Simulation summary

| crystal | symmetry | functional | free f ion's effective moment at 300 K [μB] |
|---|---|---|---|
| rhombohedral EuBa2SbO6 | R-3 | the free ion's multiplets | 3.1 |